Compound; Space group; System; Functional; Remark; Result
amorphous 1:3:6 indium-gallium-zinc oxide; -; O atom (neighbours Ga at 1.83 Å (which has 4 O), Ga at 1.83 Å (4 O), Zn at 1.95 Å (4 O)), undefected host, quenched structure no. 5, broadening width 1 eV, energies corrected to reproduce the experimental peak in ZnO; r2SCAN with half a core hole; "such values missed their lab check; a learned potential made the glass"; "rising-edge energy at 0.25 Mb in the O K-edge absorption spectrum 532.87 eV; E_centroid (O K-edge XAS, 528–548 eV) 539.42 eV; photon energy of the 1st of 2 absorption maxima at the oxygen K edge 537.2 eV; O K-edge absorption peak energy (2nd of 2 peaks) 544.6 eV"
W(110) precovered with 0.5 ML O in threefold hollow sites (2×1), with 3.5 Cl/nm² then adsorbed; -; cell area 1.13 nm²; r2SCAN+rVV10; -; "mean atoms-in-molecules (AIM) charge by Bader partitioning for added Cl with W coordination number 3 -0.54 e; mean Cl-W bond length for added chlorine bonded to 3 W 2.576 Å"
RuSi (ruthenium monosilicide); Pm-3m; under [111] uniaxial compressive stress; DFT-r2SCAN; past the first instability in r2SCAN; "shortest Ru–Si bond length at peak stress among bonds present in the unstrained crystal 1.77 Å; max. Ru-Si interatomic distance at max. stress (zero-strain neighbor list) 2.76 Å; shortest Ru–Ru bond length at peak stress among bonds present in the unstrained crystal 2.94 Å; maximum Ru-Ru distance at maximum stress among pairs that are neighbors at zero strain 2.94 Å; shortest Si–Si bond length at peak stress among bonds present in the unstrained crystal 2.94 Å; maximum Si-Si distance at maximum stress among pairs that are neighbors at zero strain 2.94 Å"
the reaction Ni(CH2CHCH2)2* → Ni(CH2CHCH2)(CH2CHCH)* + H* on Ni-terminated δ-Ni2Si(100) (axes b < a < c); -; -; r2SCAN+rVV10//rev-vdW-DF2; the same calculation in rev-vdW-DF2 missed its lab check; activation barrier relative to the adsorbed reactant 0.75 eV
Co (cobalt); P6_3/mmc; [0001] step on the (10-10) surface, (3-1-20) vicinal slab, no reconstruction, step height 1 layer, terrace width 6.1 Å, short first interlayer spacing on the terrace, lowest-energy step-edge termination (PBEsol), minimum coordination number 7 at Co; r2SCAN+rVV10 on rescaled PBEsol geometries; this method missed its lab check; "step energy per repeat unit along the edge 479 meV; step energy per unit length 119.7 meV/Å"
bare Pt(111); -; ordered monolayer of the phosphonic acid C8H19O3P (R-PO(OH)2 → RPO3* + H2, R = octyl); BEEF-vdW on rev-vdW-DF2 geometries; this kind of calculation missed its lab check; surface coverage that minimizes the energy per molecule (out of 3.75, 4.28 and 5) 3.75 molecules/nm²
wurtzite aluminum nitride; -; Zn substituting for Al (Zn(Al)), charge +1, spin 1, about Cs symmetry, nucleus: N with 3 Al at 1.86 to 1.91 Å and 1 Zn at 1.92 Å, 3.27 Å from the atom with the most spin, mean of 2 alike; DFT-HSE06; -; p-projected spin magnetization within the atom's PAW sphere 0.126 electrons
interstitial H in the near-interface region of the Al2O3/In0.5Ga0.5As(110) system; -; 8.0 Å into the In0.5Ga0.5As from interface 2, the lower (110) face of In0.5Ga0.5As against Al2O3, bonded to 1 As at charge +1, bonded to 1 Ga at charge -1, Fermi level at the VBM of In0.5Ga0.5As, against H2 molecules; HISS; "one site in one model; not checked against measurements"; defect formation energy in charge state 0 1.86 eV